WNb3Ta2 (Cmmm) was studied in revTPSS, where its density of states within about 0.4 eV of the Fermi energy equals 1.201 states/eV per atom.

Within rSCAN, NiCoLa2Se6 (R-3) is found to have a density of states within about 0.4 eV of the Fermi energy of 0.517 states/eV per atom.